formula, space group, case, measured, theory, remark, result
tetragonal Zr4Cu3, "I4/mmm, #139", -, -, r²SCAN, -, bulk modulus K 117 GPa
orthorhombic TbPd3Au2, "Cmmm, #65", -, -, r²SCAN, -, heat of formation -0.7 eV atom⁻¹
orthorhombic CsGdZnTe3, "Cmcm, #63", -, -, "r2SCAN+rVV10, without spin-orbit coupling, averaged at 300 K, over all directions", -, avg. mh* 0.49 m_0
orthorhombic CuMnVO4, "Cmcm, #63", -, -, r2SCAN+U, -, maximum local moment m_max 4.20 μ_B; Js 0.00 T; energy gain of the FM state over the most stable alternative spin configuration -7 meV per magnetic atom
TaNb2VSe8, R3m, -, -, r2SCAN+rVV10, the magnetic order is undecided, maximum local moment m_max 1.14 μ_B; Js 0.16 T; magnitude of the spin polarization at the Fermi level 42 %; energy gain of the FM state over the most stable alternative spin configuration 1 meV per magnetic atom
orthorhombic Hf3Co2Si3, "Cmcm, #63", -, -, r²SCAN, -, atomic volume 15 A^3/atom
triclinic Fe8TaO4(PO4)7, "P1, #1", -, -, r2SCAN+U, -, G 11 GPa; tensile modulus 20 GPa
Zn2BeO3, Imm2, -, -, r²SCAN, -, calculated density 5.23 g cm⁻³; decomposition energy ΔEd (compound minus competing phases) 63 meV/atom; cohesive energy 4.54 eV atom⁻¹
rhombohedral Ti4CN3, "R-3m, #166", -, -, GGA-PBEsol, -, total magnetic moment per atom 0.0 μ_B/atom
MnFe3P2, Pm, -, -, r²SCAN, -, heat of formation -0.4 eV atom⁻¹
monoclinic ErTiO3Cl, "C2/m, #12", -, -, r²SCAN, -, calculated density 5.66 g cm⁻³; decomposition energy ΔEd (compound minus competing phases) -17 meV/atom
hexagonal Y3Mg, "P6_3/mmc, #194", -, -, r²SCAN, the magnetic order is undecided, maximum local moment m_max 0.24 μ_B; magnitude of the spin polarization at the Fermi level 0.00 %
tetragonal AgHg2BSe4, "I-4, #82", -, -, "r2SCAN, harmonic", -, "r2SCAN frequency of the lowest optical mode at Γ (negative values denote imaginary frequencies) 14 cm^-1; r2SCAN frequency of the highest-lying Γ phonon before the LO-TO correction 532 cm^-1; r2SCAN minimum phonon frequency ω_min over cell-doubling modes (< 0 if imaginary) 15 cm^-1; largest-magnitude imaginary frequency in the r2SCAN phonon spectrum (shown as negative, 0 if none) 0 cm^-1; maximum phonon frequency (r2SCAN) 552 cm^-1; mean phonon wavenumber at the r²SCAN level 163 cm^-1"
Zr2AlC MAX phase, "P6_3/mmc, #194", -, -, "r2SCAN, for its lowest face", -, surface formation energy per unit area 1.72 J/m^2; WF 3.39 eV
Ir3Ge7-type Mo3Sb7, -, -, -, r²SCAN, -, calculated density 8.51 g cm⁻³; cohesive energy 3.47 eV atom⁻¹; total DOS at the Fermi energy 0.90 per eV per atom
rhombohedral NdFe12B6, "R-3m, #166", (02-21) surface, -, RPBE, -, H adsorption energy (RPBE) -0.62 eV; ΔE_ads(OH) at the RPBE level -1.25 eV; energy of adsorption of H minus that of OH using the Hammer–Hansen–Nørskov revised PBE (RPBE) functional 0.63 eV
Ca3GaO, Pm-3m, -, -, r²SCAN, -, calculated energy gap 0.0 eV
triclinic GeVO(PO4), "P-1, #2", -, -, r2SCAN+U, -, G 46 GPa; tensile modulus 101 GPa
tetragonal Cu2MgSiTe4, "I-42m, #121", (001) surface, -, r2SCAN+rVV10, may be polar, surface energy σ 1.0 J/m^2
NiAs-type TiSb, -, -, -, GGA-PBEsol, with most of the surface rearranged, Wulff-shape surface energy Σγ_hkl A_hkl/ΣA_hkl 1.201 J/m^2; percentage area of the main crystallographic form in the equilibrium habit 54 %; equilibrium morphology flatness 1; elongation of the crystal's equilibrium form 1.21; equilibrium crystal shape (ECS) sphericity Ψ 0.95; formation energy ΔEf for a 5 nm crystallite -0.303 eV atom⁻¹
hexagonal CrAs, "P6_3/mmc, #194", -, -, r²SCAN, -, heat of formation -0.4 eV atom⁻¹
AlB2-type ThAl2, -, (10-11) surface, -, r²SCAN, -, surface energy σ 1.3 J/m^2
rhombohedral Sr4PtO6, "R-3c, #167", -, -, r²SCAN, -, total magnetic moment per atom 0.0 μ_B/atom
orthorhombic LaPd2Al10, "Fmmm, #69", -, -, r²SCAN, -, calculated density 4.63 g cm⁻³; decomposition energy ΔEd (compound minus competing phases) 60 meV/atom; cohesive energy 4.13 eV atom⁻¹; total DOS at the Fermi energy 0.36 per eV per atom
rhombohedral Cu5Ge, "R32, #155", -, -, r2SCAN+rVV10, -, elongation of the crystal's equilibrium form 1.08; equilibrium morphology flatness 1; percentage area of the main crystallographic form in the equilibrium habit 38 %; Wulff-shape surface energy Σγ_hkl A_hkl/ΣA_hkl 1.553 J/m^2; formation energy ΔEf for a 5 nm crystallite 0.146 eV atom⁻¹; equilibrium crystal shape (ECS) sphericity Ψ 0.94
monoclinic ThC2, -, -, "band gap = 0 eV (metallic, no gap)", r²SCAN, -, calculated energy gap 0.0 eV
rhombohedral Sb2SiSe4, "R3m, #160", -, -, vdW-DF-cx, -, atomic volume 24 A^3/atom
triclinic Ag8ScAs7Se16, "P-1, #2", -, -, r2SCANh, -, calculated energy gap 1.0 eV
orthorhombic BaCaGa4O8, "Imm2, #44", -, -, r²SCAN, -, calculated density 4.96 g cm⁻³; decomposition energy ΔEd (compound minus competing phases) -8 meV/atom; cohesive energy 5.16 eV atom⁻¹
monoclinic Ti3N2, "C2/m, #12", -, -, r²SCAN, -, G 116 GPa; tensile modulus 295 GPa
hexagonal ScRuSn, "P-62m, #189", -, -, r²SCAN, -, calculated density 7.90 g cm⁻³; decomposition energy ΔEd (compound minus competing phases) 89 meV/atom; cohesive energy 5.10 eV atom⁻¹; total DOS at the Fermi energy 0.56 per eV per atom
orthorhombic Pd4SnSb, "Pnma, #62", -, -, r²SCAN, -, total magnetic moment per atom 0.0 μ_B/atom